{"compound": "Ni2NbSi2", "space_group": "I4/mmm", "method": "r²SCAN", "crystal density [g cm⁻³]": 6.934, "average nearest-neighbor distance [Å]": 2.343, "a [Å]": 3.586, "c-axis length [Å]": 9.926, "average distance from the Nb site to its 16 nearest neighbors [Å]": 2.923}
{"compound": "ZnPd2Au", "space_group": "I4/mmm", "method": "PET-OMAD-S (machine-learned potential)", "B0 [GPa]": 168}